Calculated properties

At the DFT (r2SCAN) level, a Ga atom (neighbours O at 1.83, 1.87 and 1.88 Å; H at 1.66 Å; nearest metal Ga at 2.95 Å; 1.66 Å from the defect) at an O vacancy holding one H (charge 0; as H on metal; the missing O was bonded to 1 In, 1 Ga and 2 Zn; nearest metals Ga at 1.9 Å, Zn at 2.0 Å, In at 2.2 Å, Zn at 2.7 Å and Ga at 3.5 Å) in low-density non-crystalline InGaZnO₄ (mass density 5.53 g/cm³) (remark: a learned potential made the glass; it may ionize in a larger cell; this form is never the stable one in HSE06) shows a net s spin on the atom (in its PAW sphere) of 0.006 electrons, a net p spin on the atom (in its PAW sphere) of 0.008 electrons and a net d spin on the atom (in its PAW sphere) of 0.002 electrons.

At the r2SCAN-D4//ωB97X-D3(BJ) level, the gas-phase dissociative electron attachment e⁻ + SnHMe → SnMe + H⁻ (remark: not checked against measurements) shows a thermochemical threshold energy at 0 K of 1.85 eV.

At the r2SCAN+rVV10 level, (Sr + Ta)-doped rutile TiO₂ (8-f.u. cell, Ti sites substituted with 1 Sr and 2 Ta) (most stable configuration found, cell and ions fully relaxed, Cm symmetry, ideal rutile axes (a ≤ b)) (remark: not checked against measurements; the cell is polar, so this may be a frozen ferroelectric's response; undoped rutile TiO2 comes out much too soft; includes local shifts around the defects) shows an ionic polarization from formal charges of 12.6 μC/cm².

At the harmonic transition-state theory on rev-vdW-DF2 level, the reaction Rh(CH2CHCHCH2)(Cp)* + H* → Rh(CH2CHCHCH2)* + CpH* on Rh(211) (remark: this method missed its lab check on barriers; the path may rise further; only an estimate, as no saddle converged) shows a log10 of the forward rate constant in s⁻¹ (200 °C, per site at unit coverages) of -7.4, a log10 of the forward rate constant in s⁻¹ (300 °C, per site at unit coverages) of -3.8, a log10 of the forward rate constant in s⁻¹ (400 °C, per site at unit coverages) of -1.3 and a log10 of the backward rate constant in s⁻¹ (300 °C, per site at unit coverages) of -9.9.

According to B2GP-PLYP-D3(BJ)//ωB97X-D3(BJ), gaseous TiBr3 (name: titanium tribromide) has a vertical ionization energy of 8.45 eV.

According to hybrid DFT (HSE06), an H at an O vacancy site in amorphous Ga Zn oxide with Ga and Zn in the atomic ratio 2:1 (averaged over sites, EF = CBM, ½O₂ and ½H₂ references) (remark: a learned potential made the glass; not checked against measurements) has a formation energy (charge +1) of 3.92 eV.

According to hybrid DFT (HSE06), an O atom (bonded to 2 Si at 1.59 to 1.67 Å with an angle of 138°; 3.4 Å from the defect's centre; 0.8 Å into the amorphous SiO2 from the Si0.75Ge0.25/SiO2 interface at the channel's lower face) at a Si dangling bond (backed by two Ge and one Si) (charge -1; 0.3 Å into the Si0.75Ge0.25 from the Si0.75Ge0.25/SiO2 interface at the channel's lower face) in a stack of HfO₂/SiO₂/Si₀.₇₅Ge₀.₂₅(001) (channel strained to Si) (remark: one small model of the interface; the alloy is an ordered stand-in) has an intrinsic-atomic-orbital (IAO) charge of O (ground state) of -0.91 e.

According to rev-vdW-DF2//r2SCAN+rVV10, RuO4 adsorbed on a full inhibitor layer of ethanol (bound by EtOH → C2H5O* + ½ H2; 6.7 per nm²), less one molecule per cell, on clean TiN(100) (supercell area of 1.78 nm²) (remark: not checked against measurements) has a molecular adsorption energy (negative if bound) of -5.25 eV.